Calculations on the H_i-Ag_Si complex in Si (charge +1, spin 1/2, about C1 symmetry, nucleus: Si with 4 Si at 2.33 to 2.36 Å, 6.14 Å from the atom with the most spin) with DD-PBE0 on HSE06 geometries (remark: the isotropic part lacks core polarization) yield an isotropic ²⁹Si hyperfine coupling a of -7.11 MHz and an axial ²⁹Si hyperfine coupling b (A∥ = a + 2b) of -3.97 MHz.
Calculations on the C_i-C_i complex in 4H-SiC (P6_3mc) (4H polytype, charge +1, spin 1/2, about Cs symmetry, nucleus: Si with 5 C at 1.78 to 2.06 Å and 2 Si at 2.64 Å, 1.78 Å from the atom with the most spin) with HSE06 (remark: the isotropic part lacks core polarization) yield an isotropic ²⁹Si hyperfine coupling a of -55.9 MHz and an axial ²⁹Si hyperfine coupling b (A∥ = a + 2b) of -14.9 MHz.